Al3FeRh2 (space group P4/mmm) was studied in r2SCAN, where its magnetization M equals 0.00 μB/atom.